Simulation summary

Calculations on a (010)-oriented C1 N1 Nb1 Ta1 surface (space group Cm) (slab thickness = 9.0 Å) with DFT (PBE) yield a mean NN distance of 2.148 Å, a slab thickness between the outermost nuclei of 7.338 Å and a shortest interatomic distance of 2.006 Å.

Calculations on a (11-20)-oriented TiP-type HfAs surface (slab thickness = 3.8 Å) with DFT (PBEsol) yield a mean NN distance of 2.620 Å, a slab thickness between the outermost nuclei of 2.617 Å and a shortest interatomic distance of 2.620 Å.

Calculations on a (010)-oriented As1 Ga1 In2 P2 surface (space group Cc) (slab thickness = 6.2 Å) with r2SCAN meta-GGA yield a mean NN distance of 2.419 Å, a slab thickness between the outermost nuclei of 4.764 Å and a shortest interatomic distance of 2.318 Å.

Calculations on the (10-10) surface of ReRu (space group R-3m) (6.3 Å film) with DFT (PBEsol) yield a mean NN distance of 2.581 Å, a slab thickness between the outermost nuclei of 5.178 Å and a shortest interatomic distance of 2.556 Å.

With r2SCAN meta-GGA, we obtain for a (110)-oriented zinc-blende mercury sulfide surface (slab thickness = 8.3 Å) a mean NN distance of 2.487 Å, a slab thickness between the outermost nuclei of 6.669 Å and a shortest interatomic distance of 2.485 Å.

With DFT (PBEsol), we obtain for the (100) surface of LaTaO4 (space group I-4m2) (8.0 Å film) a mean NN distance of 1.991 Å, a slab thickness between the outermost nuclei of 6.931 Å and a shortest interatomic distance of 1.816 Å.

With DFT (PBEsol), we obtain for a (100)-oriented manganese phosphide surface (space group Pnma) (slab thickness = 7.7 Å) a mean NN distance of 2.264 Å, a slab thickness between the outermost nuclei of 7.013 Å and a shortest interatomic distance of 2.257 Å.

Calculations on a (100)-oriented Ag1 Cu1 O1 surface (space group P4322) (slab thickness = 8.8 Å) with DFT (PBEsol) yield a mean NN distance of 1.902 Å, a slab thickness between the outermost nuclei of 8.044 Å and a shortest interatomic distance of 1.737 Å.

Calculations on a (101)-oriented beta-tin surface (space group I41/amd) (slab thickness = 22.7 Å) with DFT (PBE) yield a mean NN distance of 2.997 Å, a slab thickness between the outermost nuclei of 19.67 Å and a shortest interatomic distance of 2.960 Å.

Calculations on a (11-20)-oriented Cd1 S1 Se1 Zn1 surface (space group R3m) (slab thickness = 8.0 Å) with DFT (PBEsol) yield a mean NN distance of 2.376 Å, a slab thickness between the outermost nuclei of 6.941 Å and a shortest interatomic distance of 2.280 Å.

With DFT (PBEsol), we obtain for a (001)-oriented Mo2 W1 surface (space group Fmmm) (slab thickness = 20.0 Å) a mean NN distance of 2.681 Å, a slab thickness between the outermost nuclei of 17.58 Å and a shortest interatomic distance of 2.644 Å.

With DFT (PBEsol), we obtain for a (010)-oriented orthorhombic dicobalt phosphide surface (slab thickness = 3.5 Å) a mean NN distance of 2.162 Å, a slab thickness between the outermost nuclei of 1.831 Å and a shortest interatomic distance of 2.150 Å.

Calculations on the (11-20) surface of CdZnO2 (space group P3m1) (10.1 Å film) with r2SCAN meta-GGA yield a mean NN distance of 1.991 Å, a slab thickness between the outermost nuclei of 8.923 Å and a shortest interatomic distance of 1.870 Å.

Calculations on the (0001) surface of ilmenite NiTiO3 (space group R-3) (9.0 Å film) with DFT (PBEsol) yield a mean NN distance of 1.840 Å, a slab thickness between the outermost nuclei of 7.147 Å and a shortest interatomic distance of 1.790 Å.

Calculations on a (010)-oriented Ge1 Ni1 Pt1 Si1 surface (space group P21/m) (slab thickness = 5.3 Å) with DFT (PBE) yield a mean NN distance of 2.328 Å, a slab thickness between the outermost nuclei of 3.627 Å and a shortest interatomic distance of 2.255 Å.

With DFT (PBEsol), we obtain for a (001)-oriented bismuth phosphate surface (space group Cmcm) (slab thickness = 10.8 Å) a mean NN distance of 1.676 Å, a slab thickness between the outermost nuclei of 9.594 Å and a shortest interatomic distance of 1.538 Å.

Calculations on the (100) surface of TiO2-II (space group Pbcn) (6.8 Å film) with DFT-LDA yield a mean NN distance of 1.829 Å, a slab thickness between the outermost nuclei of 6.529 Å and a shortest interatomic distance of 1.766 Å.

Calculations on a (100)-oriented orthorhombic calcium zirconate surface (space group Pnma) (slab thickness = 8.7 Å) with DFT (PBE) yield a mean NN distance of 2.091 Å, a slab thickness between the outermost nuclei of 7.558 Å and a shortest interatomic distance of 1.938 Å.

With DFT (PBE), we obtain for a (110)-oriented Ni2 Ru1 Si6 surface (space group Immm) (slab thickness = 9.5 Å) a mean NN distance of 2.349 Å, a slab thickness between the outermost nuclei of 7.679 Å and a shortest interatomic distance of 2.324 Å.

With DFT (PBE), we obtain for a (11-20)-oriented barium carbonate surface (space group R3m) (slab thickness = 8.1 Å) a mean NN distance of 1.587 Å, a slab thickness between the outermost nuclei of 6.661 Å and a shortest interatomic distance of 1.290 Å.

Calculations on a (111)-cut slab of In2 Pt1 (thickness ~15 Å, Ga replacing the outermost In atoms) with DFT (PBEsol) yield a mean NN distance of 2.710 Å, a thickness t measured between outermost atomic centres of 11.88 Å and a dNN between a substituted site and the rest of the film of 2.642 Å.

With DFT (PBE), we obtain for a (110)-oriented Al3 Ir1 Ni1 Rh1 surface (space group P4mm) (slab thickness = 6.3 Å) a mean NN distance of 2.525 Å, a slab thickness between the outermost nuclei of 4.460 Å and a shortest interatomic distance of 2.428 Å.

With r2SCAN meta-GGA, we obtain for a (11-20)-oriented rubidium hexafluoroarsenate surface (space group R-3) (slab thickness = 7.6 Å) a mean NN distance of 1.890 Å, a slab thickness between the outermost nuclei of 6.525 Å and a shortest interatomic distance of 1.732 Å.

Calculations on a 2D slab of Mo2 S1 Se3 (space group Cm) (thickness of 3 layers) with PBE+D3(BJ) yield a mean NN distance of 2.464 Å, a thickness t measured between outermost atomic centres of 15.96 Å and an average interlayer distance d of 6.282 Å.

Calculations on a (10-10)-oriented Hf1 N3 Ti2 surface (space group P-3m1) (slab thickness = 10.6 Å) with DFT (PBEsol) yield a mean NN distance of 2.043 Å, a slab thickness between the outermost nuclei of 9.381 Å and a shortest interatomic distance of 1.949 Å.

Calculations on a (110)-oriented Co1 Cu2 Ti1 surface (space group Pmmm) (slab thickness = 6.5 Å) with DFT (PBE) yield a mean NN distance of 2.411 Å, a slab thickness between the outermost nuclei of 4.545 Å and a shortest interatomic distance of 2.376 Å.

With DFT (PBEsol), we obtain for a (001) film of HfZrO4 (about 8 Å thick ({101} on the underlying tetragonal axes), with S for the outermost O) a mean NN distance of 2.155 Å, a thickness t measured between outermost atomic centres of 7.802 Å and a dNN between a substituted site and the rest of the film of 2.541 Å.

Calculations on a (11-20)-oriented C2 Pb1 Si1 surface (space group R3m) (slab thickness = 5.1 Å) with DFT (PBEsol) yield a mean NN distance of 1.861 Å, a slab thickness between the outermost nuclei of 3.979 Å and a shortest interatomic distance of 1.473 Å.

Calculations on the (11-20) surface of MoRu (space group P-6m2) (5.5 Å film) with DFT (PBEsol) yield a mean NN distance of 2.567 Å, a slab thickness between the outermost nuclei of 3.771 Å and a shortest interatomic distance of 2.558 Å.

With DFT (PBE), we obtain for a (001) film of NbC (about 11 Å thick, with Sc for the outermost Nb) a mean NN distance of 2.176 Å, a thickness t measured between outermost atomic centres of 9.044 Å and a dNN between a substituted site and the rest of the film of 2.244 Å.

With DFT (PBE), we obtain for a (100)-oriented Al1 As2 Ga1 surface (space group P-4m2) (slab thickness = 10.2 Å) a mean NN distance of 2.473 Å, a slab thickness between the outermost nuclei of 8.612 Å and a shortest interatomic distance of 2.443 Å.

Calculations on the (010) surface of InAl3AsBi3 (space group Cm) (4.4 Å film) with DFT (PBEsol) yield a mean NN distance of 2.597 Å, a slab thickness between the outermost nuclei of 3.178 Å and a shortest interatomic distance of 2.411 Å.